Boltzmann equation in r²SCAN, with Sc's mass set to 114.8 predicts that rhombohedral ScCuO$_2$ (temperature: 300, mass of: Sc, mass: 114.8) has a mean lattice thermal conductivity at 300 K by the Boltzmann equation in r2SCAN, with one element's mass changed of 20.74 W/(m K), a lattice thermal conductivity in its best direction at 300 K by the Boltzmann equation in r2SCAN, with one element's mass changed of 26.29 W/(m K), a lattice thermal conductivity in its worst direction at 300 K by the Boltzmann equation in r2SCAN, with one element's mass changed of 17.97 W/(m K), a ratio of the best direction's lattice thermal conductivity to the worst's at 300 K by the Boltzmann equation in r2SCAN, with one element's mass changed of 1.46, a mean lattice thermal conductivity with one isotope of each element at 300 K by the Boltzmann equation in r2SCAN, with one element's mass changed of 20.99 W/(m K) and a mean width of the phonons, as a share of their frequency, at 300 K by the Boltzmann equation in r2SCAN, with one element's mass changed of 1.89 %.